Simulation summary

Formula	Symmetry	Case	Method	Remark	Result	experiment
Mo2PrSi2C	P4/mmm, #123	-	PBEsol	-	electron-phonon-coupling-weighted log-average phonon energy 24.8 meV; λ_L (clean limit) 65 nm; ξ_0 (clean limit) 73 nm; superconducting gap variation over the Fermi surface 95 %; λ⟨ω²⟩ 763 meV²	-
SbS2	P21, #4	-	HSE06	-	calculated E_g (direct) 1.81 eV	-
GaMg2AgS4	I-42m, #121	-	MPB, on r2SCAN+rVV10 with the gap of HSE06	-	minimum center-to-center spacing of two waveguides at a wavelength of 1310 nm 1761 nm	-
ScBi3S6	R-3, #148	-	r2SCAN	-	K_0 49 GPa	-
zinc-blende beryllium sulfide	F-43m, #216	-	HSE06	-	calculated energy band gap 4.07 eV	band gap = 5.5 eV
FeIn3Ti2O10	P21	-	HSE06, on the structure from r2SCAN+U	-	ε_inf 5.04	-
GaSbS4	P2/m, #10	-	r2SCAN's bands fitted to HSE06's (with spin-orbit coupling)	-	SOC-included HSE06 gap of the input bands 1.00 eV	-
Zn2GaO2N	P63mc	-	an optimally tuned hybrid (PBE-based, with a spin-orbit correction)	-	calculated E_g,dir − E_g,fund (OT hybrid functional) 0.00 eV	-
NaGe2N3	Cmc21, #36	-	HSE06	-	calculated E_g (direct) 4.17 eV; ρ 4.79 g/cm^3; energy above the lowest-energy combination of other phases -143 meV per atom	-
RePt2	Immm	-	r2SCAN	-	magnetic moment per atom 0.00 μB per atom	-
Bi2SeS2	R-3m, #166	-	AMSET without the carriers' screening of phonons (r2SCAN's bands fitted to HSE06's, with spin-orbit coupling)	-	Fröhlich scattering fraction for electrons in the impurity-free crystal at 600 K 96 %; AMSET peak σS² along the most favourable axis divided by σS² along the least favourable axis at equal n-type doping and 600 K 72.9; maximum n-type power factor along the best axis at 600 K (AMSET) 6.8 μW/(cm K²); AMSET n-type conductivity at 600 K for n = 10¹⁹ cm⁻³ 75 S/cm; electron mobility at n = 10¹⁹ cm⁻³ and 600 K (AMSET) 47 cm²/Vs	-
B2 ZnMn	-	-	r2SCAN+DMFT at 600 K with a fixed double counting	-	electronic thermal conductivity at 600 K from DMFT 6.47 W m⁻¹ K⁻¹	-
Zn3HgSe4	Pmn21, #31	-	strained cells' stresses (r2SCAN)	-	longitudinal modulus M passed to AMSET 93 GPa	-
chalcopyrite silver thiogallate	I-42d, #122	-	r2SCANh	-	static k value 8.5	static permittivity = 8.37 (chalcopyrite)
NbBa3As3O	Pnma, #62	-	phonons at Γ and the response to a field (r2SCAN+rVV10)	-	total (electronic + ionic) dielectric constant passed to AMSET 13.7; effective energy of the polar optical phonons 20 meV	-
LaBaO	P4/nmm, #129	-	r2SCAN+rVV10	-	volume 38.4 Å³ per atom	-
Ga4K2O7	C2221, #20	-	PBE0	-	calculated E_g (direct) 5.14 eV; calculated SOC-corrected band gap 5.02 eV; ρ 4.01 g/cm^3; energy above the lowest-energy combination of other phases 50 meV per atom	-
Tl6Hg2Sb	P-62m, #189	-	r2SCAN	-	volume 30.7 Å³ per atom	-
Sr6FeC2N7	P21212, #18	-	r2SCAN	-	enthalpy of formation -0.86 eV per atom	-
triclinic zinc molybdate	-	(01-1) face	r2SCAN	-	E_surf 0.31 J m⁻²	-
InZnAsTe	R3m, #160	-	phonons at Γ and the response to a field (r2SCAN)	-	total (electronic + ionic) dielectric constant passed to AMSET 13.2; effective energy of the polar optical phonons 25 meV	-
SnAl3La2	P6/mmm, #191	-	r2SCAN	-	spectral bandwidth of optical hyperbolicity 0.00 eV; CIE 1976 a,b chroma 2; L* value 74; color coordinate a* 2; yellowness (b*) -1; smallest principal plasma frequency ħω_p 2.63 eV	-
Zn2MgSb2	P-3m1, #164	-	r2SCAN, for the best-conducting or the mean polarisation	above a zero of ε1 at 0.48 eV that is too damped to count	energy of the lowest-lying plasmon mode for the most conducting or the mean polarization 13.91 eV	-
Rh2TeO6	P42/mnm, #136	(110) face	r2SCAN+U	-	E_surf 1.03 J m⁻²	-
CdCu2GeTeS3	Cm, #8	-	HSE06	-	calculated energy band gap 1.26 eV	-
Pr2C2H	C2/c	-	r2SCAN	-	minimum over directions of the phonon-limited resistivity ρ at 300 K (r2SCAN, with SOC correction if any) 53.87 μΩ·cm	-
Sr2Sb2O7	Imma	-	r2SCAN+U	-	ρ 5.87 g/cm^3; energy above the lowest-energy combination of other phases -52 meV per atom	-
Mg2CoV2O8	Cmce	-	r2SCAN+U	the magnetic order is undecided	largest atom-resolved magnetic moment 2.59 μB; net magnetization 0.24 T; energy gain of the FM state over the most stable alternative spin configuration 0.0 meV per magnetic atom	-
MgZrO3 (magnesium zirconate)	R3c, #161	(10-14) face	r2SCAN	-	E_surf 1.75 J m⁻²	-
Ti5CaO11	Pnma, #62	-	r2SCAN	-	K_0 178 GPa	-
CuPr3N3	P4/mmm, #123	-	r2SCAN+rVV10	-	shear modulus μ 78 GPa; E 196 GPa	-
Ho3Pd2Ga9	Immm	-	r2SCAN	-	ρ 8.92 g/cm^3; energy above the lowest-energy combination of other phases -5 meV per atom; DOS at the Fermi level 0.18 per eV per atom	-